With r²SCAN, we obtain for the (001) AlLa$_3$Mg surface in Cmcm (t$_{film}$ = 10.9 Å) a D(E) averaged from about 0.2 eV below to about 0.2 eV above E$_F$ of 0.962 states/eV per atom.
Calculations on the (110) VW$_3$ surface in Fm-3m (t$_{film}$ = 6.6 Å) with WC (remark: doubtful) yield a D(E) averaged from about 0.2 eV below to about 0.2 eV above E$_F$ of 1.066 states/eV per atom.
Calculations on a (0001) surface slab of Ni$_2$Sn$_3$ (roughly 12 Å in thickness, outermost Sn sites occupied by In) with HSE12s (remark: doubtful) yield a D(E) averaged from about 0.2 eV below to about 0.2 eV above E$_F$ of 0.368 states/eV per atom.
Calculations on AlGaPt$_2$Sr in I-4m2 with HSE06 yield a D(E) averaged from about 0.2 eV below to about 0.2 eV above E$_F$ of 0.386 states/eV per atom.
Calculations on U2Pt2In in P4/mbm with PBEsol (remark: not the ground state) yield a D(E) averaged from about 0.2 eV below to about 0.2 eV above E$_F$ of 2.635 states/eV per atom, a spin polarization near E$_F$ of 67.52 % and a largest local magnetic moment (spin contribution) of 1.536 μB.
Calculations on the (100) surface of LaSnSe in I4/mmm (8.4 Å film) with LDA yield a D(E) averaged from about 0.2 eV below to about 0.2 eV above E$_F$ of 0.604 states/eV per atom.
Calculations on the (100) Al$_2$Ni$_2$Y surface in I4/mmm (t$_{film}$ = 5.9 Å) with r²SCAN yield a D(E) averaged from about 0.2 eV below to about 0.2 eV above E$_F$ of 0.612 states/eV per atom.
With PBEsol, we obtain for the (110) Nb$_3$Ta$_2$Zr surface in P4/mmm (t$_{film}$ = 7.0 Å) a D(E) averaged from about 0.2 eV below to about 0.2 eV above E$_F$ of 1.428 states/eV per atom.
With optPBE-vdW, we obtain for the (100) surface of ScRuNiSi2 in I-4m2 (9.6 Å film) a D(E) averaged from about 0.2 eV below to about 0.2 eV above E$_F$ of 0.556 states/eV per atom.
Calculations on the (110) surface of TiPd2In in Fm-3m (4.5 Å film) with HSE06 yield a D(E) averaged from about 0.2 eV below to about 0.2 eV above E$_F$ of 0.626 states/eV per atom.
Calculations on the (10-10) tantalum arsenide surface in P6$_3$/mmc (t$_{film}$ = 11.6 Å) with PBEsol yield a D(E) averaged from about 0.2 eV below to about 0.2 eV above E$_F$ of 0.586 states/eV per atom.
Calculations on the (11-20) GeSc$_2$Te surface in R3m (t$_{film}$ = 9.9 Å) with r²SCAN yield a D(E) averaged from about 0.2 eV below to about 0.2 eV above E$_F$ of 0.340 states/eV per atom.
Calculations on a (101) surface slab of PtV$_8$ (slab thickness ca. 11 Å, Miller indices {310} referred to the underlying cubic lattice) with PBEsol yield a D(E) averaged from about 0.2 eV below to about 0.2 eV above E$_F$ of 1.112 states/eV per atom.
Calculations on a (100) surface slab of Ba$_2$PdPt (≈11-Å-thick layer with the outermost Pd substituted by Au, indices in the ordered crystal's lattice basis) with MS0 yield a D(E) averaged from about 0.2 eV below to about 0.2 eV above E$_F$ of 0.410 states/eV per atom.
With r2SCAN+D3(BJ), we obtain for an atomically thin sheet of NbS$_5$Se$_5$W$_4$ in Cm (2-layer) (remark: doubtful: the average over energy may be far from the value at the Fermi level itself, and can even change the other way) a D(E) averaged from about 0.2 eV below to about 0.2 eV above E$_F$ of 0.280 states/eV per atom.
Calculations on the (100) Co$_2$SnZr$_2$ surface in P4/mbm (t$_{film}$ = 7.1 Å) with PBEsol yield a D(E) averaged from about 0.2 eV below to about 0.2 eV above E$_F$ of 0.928 states/eV per atom.